{"formula": "atomic oxygen on Rh(100)", "case": "O at 1.7 at./nm², strongest binding site", "xc": "r²SCAN+rVV10 on rescaled rev-vdW-DF2 geometries", "remark": "the same calculation in rev-vdW-DF2 missed its lab check on pure metals", "oxygen chemisorption energy (gas reference: H2O minus H2, exothermic negative) [eV]": 0.14}
{"formula": "one HCl molecule on unsupported graphene containing a single-hexagon pore of six vacant sites", "xc": "r²SCAN+rVV10", "remark": "r2SCAN+rVV10 missed its lab check on the few such cases measured; the molecule can also react with the sheet", "adsorption energy E_ads in the physisorbed state (negative when bound) [eV]": -0.255}